Calculated properties

| Crystal | Space group | System | expt. | Theory | Remark | Calculated band gap [eV] |
|---|---|---|---|---|---|---|
| CoPtNi6 | P4/mmm | - | - | GGA-PBEsol | - | 0.0 |
| α-LiAlO2 | - | - | - | HSE | - | 8.3 |
| GeSi3C3Sn | Pm | -0.75% uniaxial strain along [001] | - | GGA-PBE | - | 0.0 |
| 2H-SnS2 | P-3m1 | -0.8% biaxial strain in the (0001) plane | unstrained SnS2 (CdI2 type, P-3m1): band gap 2.21 eV (single crystal, 300 K, indirect, allowed transitions, optical absorption) | HSE06@PBE | - | 2.1 |
| ScAlN2 | I41/amd | - | - | GLLB-SC | - | 2.6 |
| Sn4S3Se5 | Cm | -4.5% biaxial strain in the (010) plane | - | HSE06@PBE | - | 0.7 |
| NiCoB2 | I-4m2 | - | - | DFT-LDA | - | 0.0 |
| Sc2InGaO6 | R3 | +1.5% biaxial strain in the (0001) plane | - | SCAN | - | 3.4 |
| 1T-SnSe2 | P-3m1 | +1.5% uniaxial strain along [11-20], other dimensions held | unstrained SnSe2 (CdI2 type (C6), P-3m1): band gap 1.0 eV (indirect) | rSCAN | - | 0.5 |
| HfZrO4 | P21/m | +1% biaxial strain in the (001) plane | - | HSE06@PBE | - | 6.3 |
| In2GaAlO6 | R3 | - | - | TPSS | - | 2.2 |
| CrTiRu2O8 | P2/m | - | - | GGA-PBEsol | doubtful | 0.0 |
| Zr3Sn3N8 | R3 | - | - | DFT-LDA | - | 1.0 |
| WMo2ReS8 | Pmm2 | +2% uniaxial strain along [100] | - | r²SCAN+D3(BJ) | - | 0.0 |
| W4TaSi7 | Amm2 | at 4 GPa | - | r²SCAN | - | 0.0 |
| tetragonal PbTiO3 | P4mm | - | - | GW (G0W0 from PBE) | - | 3.5 |
| SnSi2Ge3 | P3m1 | - | - | r²SCAN | - | 0.0 |
| TiTaGe2 | Pmm2 | +2.4% biaxial strain in the (001) plane | - | GGA-PBE | - | 0.0 |
| Mg7ZnO8 | P2/m | - | - | PW91 | - | 3.7 |
| PtO2 | - | sheet | - | optB88-vdW | - | 1.7 |
| La2Sn2O7 pyrochlore | - | - | band gap 4.5 eV (pyrochlore) | HSE06@PBE | - | 4.4 |
| Cd2SSe | P-4m2 | +4.5% biaxial strain in the (001) plane | - | PBE0@PBE | - | 2.1 |
| WTeO6 | P4/mmm | at 3 GPa | - | r²SCAN | - | 0.2 |
| Sn7Si | P3m1 | - | - | DFT-LDA | - | 0.0 |